Computed values

With HSE06, we obtain for Ar_i in o-hafnia in Pca2_1 a d_NN(Ar–Hf) at q = +4 of 2.43 Å, a d_NN(Ar–O) at q = 0 of 2.39 Å and a d_NN(Ar–O) at q = -2 of 2.39 Å.
Calculations on a free-standing (101) film of 6 cation layers cut from tetragonal (P42/nmc) HfO2 (indexed on a 3.6 × 3.6 × 5.2 Å cell, bare, doped with 2 Lu for Hf and 1 O vacancy per 45 Å² cell, dopants in the outermost cation layer) with r2SCAN+rVV10 (remark: not checked against measurements; the doped film is only metastable; the k-mesh can miss a band edge; 4f levels left out) yield an IE (dopant-side face) of 7.02 eV, an ionisation energy of the far face of 6.94 eV, an EA (surface nearest the dopants) of 2.65 eV, an electron affinity E_ea of the film face away from the dopants of 2.58 eV and a calculated bandgap (counting any surface states) of 4.36 eV.
Calculations on the gas-phase dissociation SnCl4(NH3)⁻ → SnCl3(NH3)⁻ (as loosely held pieces) + Cl with ωB97M-V//ωB97X-D3(BJ) (remark: not checked against measurements) yield a dissociation energy D_0 of 1.90 eV.
Calculations on the reaction SiH3CH3(g) → SiH2CH3* + H* (dissociative adsorption) at the two atoms of one dimer (bare Si and bare Si) on (2×1) structure of the clean Si0.25Ge0.75(001) surface (in-plane supercell area 2.51 nm²) with transition-state theory on HSE06-D3(BJ)//r2SCAN+rVV10 (remark: r2SCAN+rVV10 missed its lab check on barriers; one random arrangement of the alloy) yield a log10 of the rate in s⁻¹ per unoccupied site for gas-phase reactant at 1 Torr crossing the barrier at 300 °C of 4.1, a log10 of the rate in s⁻¹ per unoccupied site for gas-phase reactant at 1 Torr crossing the barrier at 400 °C of 3.8, a log10 of the rate in s⁻¹ per unoccupied site for gas-phase reactant at 1 Torr crossing the barrier at 500 °C of 3.5, a log10 of the rate constant in s⁻¹ from the adsorbed state at 300 °C of 9.4, a log10 of the rate constant in s⁻¹ from the adsorbed state at 400 °C of 9.9 and a log10 of the rate constant in s⁻¹ from the adsorbed state at 500 °C of 10.2.